First-principles data

α-Al2O3 (R-3c), C on O's site next to interstitial Cu, charge 0, C1 symmetry by RPBE at r²SCAN's lattice → mean C–Al distance (defect C to 3 Al neighbours) 1.918 Å